According to r2SCAN meta-GGA, AuBaGe2SiSr (Fmmm, no. 69) has a volume of 26 Å³/atom.